- Fe2MnPd in Fm-3m: rVV10 net spin moment 2.16 μB per atom
- stannite Cu2ZnGeSe4 in I-42m, +1% biaxial strain in the (100) plane: OFR2 elastic strain energy 0.736 meV atom⁻¹, mean in-plane stress σ_∥ (positive = tensile) 0.771 GPa
- Al₅GaN₅As in P1, No. 1: r2SCAN harmonic mean of the directional hole effective masses 0.759 m_0
- VWMoPd in P4mm, No. 99, P4mm atomic arrangement with 43% mixed pairs: r2SCAN density ρ 12.17 g/cm^3, mean nearest-neighbour distance 2.654 angstrom
- Mn₂Rh₃As in P-3m1, No. 164: PET-OMat-S (machine-learned potential) cell volume per atom 14.3 Å³/atom
- NbMo₂SiC₄ in P3m1, No. 156, P3m1 atomic arrangement with 40% mixed pairs: PET-OMat-S (machine-learned potential) E_rel (reference: P3m1 ordering, 20% unlike pairs) -6.380 meV atom⁻¹
- VFe₂Al in Fm-3m, No. 225, (001)-plane biaxial strain: +0.5%: PET-OMat-S (machine-learned potential) cell volume per atom 11.7 Å³/atom
- Pd2Sn3 in P63/mmc, -3% biaxial strain in the (10-10) plane: SevenNet-l3i5 (machine-learned potential) cell volume per atom 22.0 Å³/atom
- Na₂LaYTe₄ in P2/m, No. 10: r2SCAN cell volume per atom 33.3 Å³/atom
- Co4Fe3Ni in P-4m2: HSE06 net spin moment 2.14 μB per atom
- Mn₄FeRu₃Ni₄Ga₄ in P-43m, No. 215, +0.75% [111] uniaxial strain: CHGNet 0.3.0 (machine-learned potential) cell volume per atom 12.7 Å³/atom
- Mn₅V₃ in Cmmm, No. 65: r2SCAN (remark: doubtful) cell volume per atom 14.0 Å³/atom
- RuPd₃Ir₂Si₃ in Imm2, No. 44: HSE06 (remark: doubtful: it includes the strain energy of another functional's geometry) energy difference ΔE with respect to the Amm2 ordered configuration 0.184 meV atom⁻¹
- LaPd₆Sb in P4/mmm, No. 123: WC (remark: doubtful: it includes the strain energy of another functional's geometry) formation energy from the elements -0.56 eV atom⁻¹
- ordered Zr₀.₅Ti₀.₅Te₂ in P2/m, No. 10, +1% [001] uniaxial strain: HSE06+D3(BJ) DOS within ~0.2 eV of E_F 0.195 states/eV per atom
- Cu₂ScIn₅P₄S₄ in I-42m, No. 121: MACE-MPA-0 (machine-learned potential) incompressibility 60 GPa
- AgZnSbO₄ in I-4, No. 82: HSE06 density ρ 5.018 g/cm^3, mean nearest-neighbour distance 1.967 angstrom, a 5.226 angstrom, average distance from the Sb site to its 4 nearest neighbors 1.882 angstrom
- CaIn₂Sb in P4/mmm, No. 123, under an applied pressure of 4.5 GPa: HSE06 (remark: doubtful) average band velocity magnitude at E_F 7.281 10⁵ m/s
- Ti₅Zn₃ in Cmmm, No. 65: HSE06 cell volume per atom 15.9 Å³/atom
- Sr₆AgIn in I4/mmm, No. 139, +0.75% [110] uniaxial strain: r2SCAN theoretical band gap 0.00 eV
- Y₄Al₅Zn in Amm2, No. 38, +0.5% [100] uniaxial strain: r2SCAN DOS within ~0.2 eV of E_F 0.721 states/eV per atom, elastic strain energy 0.200 meV atom⁻¹, applied uniaxial stress (σ > 0 for tension) 0.616 GPa
- Mg2In6N in Fm-3m: HSE06 theoretical band gap 0.00 eV
- InGaB₂As₄ in P1, No. 1, (001)-plane biaxial strain: +0.75%: PBEsol cell volume per atom 19.1 Å³/atom
- Ni₃AgSn₂Sb in Cm, No. 8, (100)-plane biaxial strain: +1.5%: r2SCAN largest Ni–ligand distance in the first coordination shell 2.810 angstrom, relative change in the (100) interplanar spacing -1.760 %
- PdIn2F5 in P4/mmm, +1% biaxial strain in the (001) plane: PBEsol+DMFT max. long-lived d moment (PM state) 1.658 μB, largest equal-time local magnetic moment of any d shell 1.739 μB
- Mg₃Ag₂P₂Te in P4/mmm, No. 123: r2SCAN theoretical band gap 0.00 eV
- BiCrCl₆ in C2, No. 5: LDA conduction-band effective mass 1.94 m_0
- Fe₂B in I4/mcm, No. 140: PBEsol+DMFT max. long-lived d moment (PM state) 0.867 μB, largest equal-time local magnetic moment of any d shell 1.930 μB, quasiparticle mass renormalization 2.111
- ordered Cd₀.₅Zn₀.₅Se in P3m1, No. 156: Stillinger-Weber (force field) cell volume per atom 25.1 Å³/atom
- ZrRuSi in P-62m, No. 189: r2SCAN 589 nm reflectivity 54.00 %, refractive index at 589 nm 4.288, k (589 nm) 3.054, refractive index at 193 nm 1.772, k (193 nm) 1.797
- Pt₈Sn in I4/mmm, No. 139, (110)-plane biaxial strain: +1.6%: v2-sregTM DOS within ~0.2 eV of E_F 1.011 states/eV per atom
- ThSi2-type YSi2 in I41/amd, +3.6% biaxial strain in the (001) plane, other dimensions held: r²SCAN+D3(BJ) DOS within ~0.2 eV of E_F 0.443 states/eV per atom, elastic strain energy 28.04 meV atom⁻¹, mean in-plane stress σ_∥ (positive = tensile) 5.832 GPa